cobalt disilicide (#225), cleavage through a sheet of W on Co sites in the (111) plane, fluorite (C1) structure, 2.05 W atoms/nm², i.e. 1 per 4 primitive cells of the cleavage plane, no net charge in the cell, fracture between atomic planes separated by 1.53 Å, both surfaces terminated by Si | DFT (r2SCAN) (remark: not checked against measurements) | relaxed ΔW_sep per W atom (bulk-to-surface E_seg, negative if embrittling) -0.90 eV | change in relaxed work of separation ΔW_sep/W_sep,0 relative to the pure crystal -8.8 % | relaxed W_sep (total for the two surfaces) 3.06 J/m^2